Simulation summary

aqueous conversion of [Zn(HPO4)(H2O)5] (octahedral, singlet, ligand bound by 1 phosphoryl O, protonated at phosphoryl O) to [Zn(HPO4)(H2O)3] (tetrahedral, singlet, ligand bound by 1 phosphoryl O, protonated at phosphoryl O), balanced by liquid water; ligand, in any protonation state: phosphate by PBE0-D3(BJ)/SMD//B3LYP-D4 with no outer waters (remark: not checked against measurements) -> ΔG°(25 °C) 14.7 kJ mol⁻¹
amorphous-phase InGaZnO₄, O atom (bonded to 2 In and 1 Ga; 3.69 Å from the defect) at interstitial H (charge +1; as a hydroxyl; nearest metals Ga at 2.5 Å, Zn at 2.5 Å, Zn at 2.7 Å, Ga at 2.7 Å and Ga at 2.8 Å) by r²SCAN (remark: such values missed their lab check; a learned potential made the glass; includes a lasting rearrangement of the glass) -> ¹⁷O quadrupole coupling constant (C_Q) 3.99 MHz, asymmetry ηQ of the quadrupole coupling tensor 0.08
5-cation-layer brookite TiO₂(001) slab in vacuum, indexed on a 9.2 × 5.4 × 5.1 Å cell, bare by r²SCAN+rVV10 (remark: not checked against measurements; the k-mesh can miss a band edge) -> average ionization potential of the two surfaces 7.55 eV, mean electron affinity of the two faces 4.74 eV, calculated bandgap (counting any surface states) 2.82 eV
single gas-phase pair of neutral F and Mn atoms, lowest electronic state found, relative to the separate atoms by scalar-relativistic r²SCAN (remark: not checked against measurements) -> interatomic potential at 1.5 Å -3.233 eV